Computed values

| formula | space group | case | functional | remark | result |
|---|---|---|---|---|---|
| ordered CdSn$_{0.5}$Ge$_{0.5}$As$_2$ | No. 82 | (100) facet, t$_{film}$ = 6.0 Å | DFT-PBEsol | - | calculated E$_g$ (direct) 1.050 eV |
| NbSiSb | P4/nmm | - | DFT-r2SCAN | - | cell volume per atom 18 Å^3/atom |
| Ag$_8$Sn | No. 139 | - | DFT (LDA) | doubtful | electronic DOS in a window of about ±0.2 eV centered on the Fermi energy 0.234 states/eV per atom |
| TaW$_3$Se$_6$Te$_2$ | No. 156 | As-on-Se substitution (As$_{\mathrm{Se}}$) (site 6 of 6), substitution level 1/18 | HSE06+D3(BJ) | - | electronic DOS in a window of about ±0.4 eV centered on the Fermi energy 0.269 states/eV per atom |
| Pb$_7$S$_2$Se$_3$Te$_2$ | No. 2 | neutral Li in an interstitial position (Li$_{\mathrm{i}}$), 28-atom supercell, referenced to the pure elements | DFT-HSE06 | doubtful: it includes the strain energy of another functional's geometry | defect formation energy -0.4 eV |
| CaYS$_2$ | No. 123 | (110) facet, t$_{film}$ = 8.3 Å | DFT (LDA) | doubtful: it includes the strain energy of another functional's geometry | surface formation energy 0.7 J m⁻² |
| ordered Ta$_{0.6}$Nb$_{0.4}$ | No. 139 | neutral Nb-site vacancy (V$_{\mathrm{Nb}}$), 25-atom cell, Nb-rich growth conditions | DFT-r2SCAN | - | defect formation energy 3.4 eV |
| ordered Ta$_{0.8}$Nb$_{0.2}$W | No. 65 | - | DFT-PBEsol | - | electronic DOS in a window of about ±0.4 eV centered on the Fermi energy 0.689 states/eV per atom; ω$_{max}$(Γ) of the simulation cell 231.5 cm-1 |
| ScZr$_2$Au$_6$ | No. 12 | (010) facet, t$_{film}$ = 23.0 Å | DFT-PBEsol | - | electronic DOS in a window of about ±0.2 eV centered on the Fermi energy 0.464 states/eV per atom |
| MgZr$_2$Au$_3$ | - | thin (101)-oriented layer, thickness ≈ 12 Å, indexed as {301} in the underlying tetragonal cell, Cu substituted for the outermost Au | DFT-r2SCAN | - | electronic DOS in a window of about ±0.2 eV centered on the Fermi energy 0.763 states/eV per atom |
| Cs2ZrCl6 | Fm-3m | (111) surface, 12.0 Å film | DFT-HSE06 | - | mean nearest-neighbor separation 2.739 angstrom; film thickness measured between the outermost atomic centers 9.031 angstrom; minimum interatomic distance 2.457 angstrom |
| AuAl7 | Fm-3m | Ge substituting for Al (next to 12 Al), 1 in 56 | DFT-HSE06 | - | substitution energy 0.5 eV |